Computed values

Formula	Space group	Case	Functional	Remark	Result	measured
ZnCdMgO3	P3m1	(11-20) slab, 8.4 Å film	DFT-PBE	-	EA 4.32 eV	-
orthorhombic CrB	-	(001) slab, 8.7 Å film	DFT-PBEsol	doubtful	E_vac − EF 4.72 eV	CrB (Cmcm): work function 3.03 eV (298 K)
Mg5CaTe6	Cm	-	DFT (LDA)	-	E_form -0.92 eV per atom	-
CuPd3	I4/mmm	neutral missing Pd atom (site 1 of 2), 32-atom cell	DFT-PBEsol	doubtful	electronic DOS in a window of about ±0.4 eV centered on the Fermi energy 1.063 states/eV per atom	-
Cu3Fe	P4/mmm	(110) slab, 3.6 Å film	DFT-PBE	-	total magnetic moment per atom 0.74 μB per atom	-
Al5P4As	R3m	-	DFT-PBEsol	-	computed largest gap near EF 1.152 eV; computed HOMO-LUMO energy gap ΔEHL 1.152 eV	-
Ge2PBr	Pmn21	-	DFT (LDA)	-	direction-averaged hole mass mh (harmonic mean) 0.416 mₑ	-
FeAs4	C2/c	(001) slab, 20.7 Å film	DFT-PBE	doubtful	E_vac − EF 4.84 eV	-